Simulation summary

compound, case, functional, remark, transition level above valence band of amorphous In2O3 (+5/+4) [eV]
"near-interface O vacancy with 2 N substituted for 2 O beside it, for amorphous HfO₂ on amorphous In₂O₃", 0.6 Å into the amorphous In2O3 from interface 1, TASK, one site in one model; a metastable level in HSE06; the glass itself may hold the carrier; a nearby site is lower; a lower state of another sort isn't counted; includes a wider rearrangement of the stack; an unsure charge correction; the same calculation in HSE06 missed its lab check, 1.79